First-principles data

Calculations on SiGe (No. 8) with Tersoff (force field) yield an incompressibility of 86 GPa.
With PET-OMat-S (machine-learned potential), we obtain for W2Mo2GeSi7 (No. 99) an incompressibility of 202 GPa.
Calculations on zinc-blende CdS (F-43m) with DFT-LDA yield an incompressibility of 78 GPa. Experimentally, CdS (P63mc) has a bulk modulus of 64.3 GPa.
Calculations on Ni3SSe2 (No. 156) with SevenNet-l3i5 (machine-learned potential) yield an incompressibility of 70 GPa.